Task: estimate the r2SCAN+D3(BJ) result for ordered WS₀.₇₅Se₁.₂₅ (P3m1, #156) (under biaxial strain of +2% in the (0001) plane).
Answer: strain normal to the (0001) plane -0.794 %

Task: estimate the PBEsol result for ordered In₀.₅Ga₀.₅AlO₃ (P-3m1, #164).
Answer: formation energy -2.4 eV per atom

Q: What does PBE give for NiCuAl2 (P4/mmm) (-2% biaxial strain in the (001) plane)?
A: The strain normal to the (001) plane is 2.781 %.

Task: estimate the rSCAN result for ZrNbSi₂O₈ (P1, #1) (remark: doubtful: it includes the strain energy of another functional's geometry).
Answer: formation energy -2.9 eV per atom

Q: What does PBE give for ordered BaFe₂P₁.₅As₀.₅ (Amm2, #38)?
A: The net magnetic moment is 0.0 μB per atom.

Q: What does BLYP give for Ti2TaNbSi8 (Pm)?
A: The density of states within about 0.4 eV of the Fermi level is 0.403 states/eV per atom.

Task: estimate the vdW-DF-cx result for ScInO₃ (C2/m, #12) (at the lattice parameters of GaInO₃).
Answer: hole mass (harmonic mean over directions) 2.215 m_e

Q: What does PBE give for ordered K₀.₅Li₀.₅TaO₃ (Pmm2, #25) (+1.6% axial strain in the [010] direction)?
A: The lattice constant a is 3.999 Å, the lattice constant b is 8.130 Å, the lattice constant c is 4.015 Å, the density is 6.409 g/cm³, the mean distance to the nearest neighbour is 2.043 Å and the shortest distance from Ta to its first shell of neighbours is 1.889 Å.